formula & symmetry & method & high-frequency dielectric constant calculated with r2SCAN \\
\hline
orthorhombic CsCuS & Cmcm & r²SCAN, on the structure from r²SCAN+rVV10 & 4.01 \\
orthorhombic Ag$_2$S & Cmcm & r²SCAN, on the structure from r²SCANh & 8.11 \\
monoclinic Be$_2$ScF$_7$ & C2/m & r²SCAN, on the structure from r²SCAN & 1.69 \\
orthorhombic K$_2$Ag$_2$SiS$_4$ & Fddd & r²SCAN, on the structure from r²SCAN+rVV10 & 4.56 \\
chalcostibite CuSbS$_2$ & - & r²SCAN, on the structure from r²SCANh & 11.64 \\
orthorhombic Hf$_3$GeO$_8$ & Pca2$_1$ & r²SCAN, on the structure from HSE06 & 4.56 \\